First-principles data

insertion channel of the gas-phase SiCl2 + IrF6 reaction leading to Ir(SiCl2F)F5 | ωB97X-D3(BJ) | R_Ir–F (reacting bond in reactant 1) 1.83 Å | Ir-F Mayer BO (reacting bond, reactant 1) 0.96 | net charge on the Ir atom in reactant 1 by Hirshfeld partitioning 0.87 e
an intermediate of the gas-phase ligand exchange IrF6 + BH3 → IrHF5 + BH2F, quartet, whose only reacting bonds are the old Ir-F and the new B-F | ωB97X-D3(BJ) | Ir-F bond length (bond that breaks during the reaction) 2.02 Å | MBO(Ir–F) for the bond broken during the reaction 0.44 | B-H bond length (bond that breaks during the reaction) 5.44 Å | MBO(B–H) for the bond broken during the reaction 0.00 | iridium–hydrogen distance for the bond that the reaction forms 4.34 Å | Mayer bond index of the Ir-H bond that the reaction creates 0.00
gaseous IrF3⁺, doublet, cation of: iridium trifluoride | ωB97X-D3(BJ) (remark: a ground state's spin is unsure) | Ir(center)–F(ligand) distance 1.785 Å | F–Ir–F valence angle 120 deg